When a F_O center (site 2 of 3) in orthorhombic Na3NpO4 (sodium neptunium oxide) (No. 69) (1-in-16 replacement) is calculated with HLE16, the net μ_spin per cell is 9.001 μB and the highest spin magnetic moment among all atomic sites is 3.124 μB.
When a F_O center in cubic aluminum niobate (No. 216) (1-in-16 replacement) is calculated with r2SCAN meta-GGA, the net μ_spin per cell is 1 μB.